* amorphous In15Ge6Te74Se5: r2SCAN with HSE06's shift (remark: a learned potential made the glass) refractive index (1550 nm) 4.348
* TaGeTiOx glass (Ta:Ge:Ti = 52:26:22): DFT-r2SCAN (remark: a learned potential made the glass) static dielectric constant ε0 14.6
* Al-Y-O-N glass (cation ratio Al:Y = 53:47, N/(N+O) = 0.39): r2SCAN with HSE06's shift (remark: a learned potential made the glass) calculated Eg (Tauc) 4.03 eV, refractive index (633 nm) 2.061
* HfTaOx glass (Hf:Ta = 71:29): DFT-r2SCAN (remark: a learned potential made the glass) static dielectric constant ε0 19.0
* HfSiAlOx glass (Hf:Si:Al = 43:30:27): r2SCAN+rVV10 (remark: a learned potential made the glass) density (d) 5.643 g/cc, E 113 GPa, ⟨CN_cation⟩ 5.11, avg. bond length 1.921 angstrom, ΔE_form -3.32 eV/atom
* amorphous Ge11Ga9Te56Se24: r2SCAN+rVV10 (remark: a learned potential made the glass) density (d) 5.200 g/cc, E 19.3 GPa, mean coordination number ⟨r⟩ 2.57, avg. bond length 2.610 angstrom, ΔE_form -0.0887 eV/atom
* Si-Ca-Y-O-N glass (cation ratio Si:Ca:Y = 72:17:11, N/(N+O) = 0.33): r2SCAN+rVV10 (remark: a learned potential made the glass) density (d) 2.994 g/cc, E 107 GPa, ⟨CN_cation⟩ 4.60, avg. bond length 1.951 angstrom, ΔE_form -2.47 eV/atom
* amorphous Si62Na31Ca7 oxide: r2SCAN+rVV10 (remark: a learned potential made the glass) density (d) 2.384 g/cc, E 53.8 GPa, ⟨CN_cation⟩ 4.38, avg. bond length 1.957 angstrom, ΔE_form -2.85 eV/atom
* In-Ga-Sn-O glass (cation ratio In:Ga:Sn = 66:26:8): DFT-r2SCAN (remark: a learned potential made the glass) static dielectric constant ε0 15.3
* SiCN glass (atomic ratio Si:C:N = 54:15:31, ρ = 2.552 g/cm³): r2SCAN with HSE06's shift (remark: a learned potential made the glass; this method failed a lab check: refractive index) refractive index (633 nm) 2.754
* amorphous Sn60Ga21Al19 oxide: r2SCAN+rVV10 (remark: a learned potential made the glass) density (d) 5.886 g/cc, E 135 GPa, ⟨CN_cation⟩ 5.42, avg. bond length 1.999 angstrom, ΔE_form -2.04 eV/atom
* amorphous Sb53As17Se30: r2SCAN+rVV10 (remark: a learned potential made the glass) density (d) 5.614 g/cc, E 26.4 GPa, mean coordination number ⟨r⟩ 2.82, avg. bond length 2.718 angstrom, ΔE_form -0.0172 eV/atom